First-principles data

Compound & Space group & System & Functional & Remark & Electron affinity [eV] & experimental value \\
\hline
half-Heusler NiScSb(110) & - & 8.5 Å film & r2SCAN & - & 3.7 & - \\
orthorhombic Ca$_{3}$NAs(001) & - & 13.3 Å film & PBEsol & - & 1.5 & - \\
Al$_{2}$TeSe & R3m, no. 160 & freestanding sheet, 2 layers & r2SCAN+D3(BJ) & doubtful & 4.0 & - \\
monoclinic ZrO2 & P21/c & (100) surface, 5.1 Å film & revPBE & - & 3.6 & ZrO2 (phase not stated): electron affinity = 2.5 eV \\
GeSi2C2Sn & P3m1 & (11-20) surface, 5.2 Å film & LDA & - & 4.7 & - \\
tetragonal LaVO4 & I41/amd & (100) surface, 11.3 Å film & r2SCAN & - & 4.1 & - \\
Au$_{2}$RbCsSe$_{2}$ & - & slab model of the (010) surface, about 11 Å thick (on the ordered crystal's own axes), with Na for the outermost Rb & HSE06@PBE & - & 2.6 & - \\
Ga$_{2}$In$_{3}$P$_{2}$As$_{3}$(11$\bar{2}$0) & R3m, no. 160 & 4.1 Å film & r2SCAN & - & 3.6 & - \\
AlLaO$_{3}$(100) & I4/mcm, no. 140 & 5.4 Å film & PBE & - & 2.1 & - \\
PbSnGe$_{2}$(100) & Pmn2$_{1}$, no. 31 & 4.4 Å film & PBEsol & - & 4.2 & - \\
Mo$_{3}$Se$_{5}$Te & Cm, no. 8 & freestanding sheet, 1 layer & r2SCAN+D3(BJ) & doubtful & 3.8 & - \\
cubic BAs(110) & F$\bar{4}$3m, no. 216 & 21.9 Å film & PBEsol & - & 4.9 & - \\
MgGeN$_{2}$(11$\bar{2}$0) & P3m1, no. 156 & 6.5 Å film & HSE06@PBE & - & 3.8 & - \\
MoWO$_{6}$ & Pm, no. 6 & freestanding sheet, 2 layers & r2SCAN+rVV10 & doubtful & 8.3 & - \\
GaInN$_{2}$(11$\bar{2}$0) & R3m, no. 160 & 8.5 Å film & r2SCAN & - & 4.6 & - \\
wurtzite MgO(10$\bar{1}$0) & - & 8.6 Å film & HSE06@PBE & - & 2.3 & MgO (Fm-3m): electron affinity = 1 eV \\
theta-Al$_{2}$O$_{3}$(110) & C2/m, no. 12 & 5.7 Å film & HSE06@PBE & - & 2.8 & Al2O3 (amorphous): electron affinity = 3 eV \\
ZrHfSe$_{4}$ & P2$_{1}$/m, no. 11 & freestanding sheet, 2 layers & LDA & - & 5.4 & - \\
Al$_{2}$Ga$_{2}$InSb$_{5}$(11$\bar{2}$0) & R3m, no. 160 & 4.4 Å film & PBE & - & 3.7 & - \\
Zr$_{2}$HfS$_{6}$(11$\bar{2}$0) & P$\bar{3}$m1, no. 164 & 7.0 Å film & LDA & - & 5.0 & - \\
Pb$_{2}$K$_{2}$PSb(11$\bar{2}$0) & P3m1, no. 156 & 6.7 Å film & LDA & - & 3.2 & - \\
SnS(110) & Pnma, no. 62 & 3.8 Å film & PBEsol & - & 4.3 & SnS (Pnma): electron affinity = 3.65 eV (single crystal, 300 K, XPS and IPES) \\
Zn$_{2}$HgSeTe$_{2}$(100) & Imm2, no. 44 & 8.6 Å film & PBEsol & - & 4.1 & - \\
PbCdSSe & R3m & (11-20) surface, 8.1 Å film & r2SCAN & - & 3.1 & - \\
ZnCdMgO$_{3}$(11$\bar{2}$0) & P3m1, no. 156 & 4.6 Å film & PBEsol & - & 4.3 & - \\
Sb$_{3}$AsN$_{4}$ & - & freestanding sheet & PBE & doubtful & 3.1 & - \\
rutile SnO$_{2}$(001) & - & 8.1 Å film & optB86b-vdW & - & 6.2 & SnO2 (P42/mnm): electron affinity = 4.9 eV \\
Cd$_{2}$AsCl(11$\bar{2}$0) & P3m1, no. 156 & 4.5 Å film & PBE+D3(BJ) & - & 3.6 & - \\
galena (PbS) & - & (001)-oriented surface, 12.0 Å film & PBEsol & - & 3.3 & PbS (Fm-3m): electron affinity = 4.6 eV (300 K) \\
O3-type CrNaS$_{2}$(11$\bar{2}$0) & - & 5.3 Å film & HSEsol & doubtful: the cells may be in different spin or electronic states, so their differences needn't come from the stated change & 4.0 & - \\
ferroelectric TaLiO$_{3}$(11$\bar{2}$0) & - & 7.7 Å film & PBEsol & - & 4.0 & - \\
Ge2SiN4 & P21/m & (010) surface, 4.5 Å film & vdW-DF-C09 & - & 5.5 & - \\